Simulation summary

Q: What does HSEsol give for the monoclinic Rh₅NiIn₆(001) surface [P2/m] (13.7 Å film)?
A: The calculated band gap is 0.00 eV.

Task: estimate the PBEsol result for the tetragonal Fe₂NiAs(100) surface [I4/mmm] (5.2 Å film).
Answer: calculated band gap 0.00 eV

Q: What does LDA give for the orthorhombic YB₂C(100) surface [Pbam] (6.7 Å film)?
A: The calculated band gap is 0.00 eV.

Q: What does r2SCAN give for the tetragonal BaNiAuP(100) surface [P4/nmm] (5.8 Å film)?
A: The calculated band gap is 0.00 eV.